DFT results

According to DFT (r2SCAN), In at the Hf position in HfO2 in Pca2_1, No. 29 (M_tot = 0 μ_B at q = -1, M_tot = 1 μ_B at q = -2) (remark: one charge is never the lowest (negative U); one charge would lose its carrier to a band; such energies were too low in their lab check) has a vertical photoionization energy (electron release from charge -2) of 0.53 eV and a vertical emission energy if radiative (hole capture at charge -2) of 4.40 eV. At the DFT-PBEsol level, the band of the torsion of CH3 bonded to N (mixed with the skeletal bend at Hf bonded to three N and O; rock of CH3 bonded to N; 2 modes per cell) at the reacting site after the step Zn-O-H* + Hf(NMe2)4 → Zn-O-Hf(NMe2)3* + HNMe2 (earlier: ZnMe2 binds at O-H and loses Me as CH4, then H2O replaces the grafted group's Me with OH, releasing CH4) on (101) surface of α-cristobalite SiO2 with 4.9 Q³ silanols/nm² (cell area 1.6 nm²) (remark: not checked against measurements; the product may have lower forms) shows an infrared intensity (per cell, field normal to the surface) of 5.7 km/mol.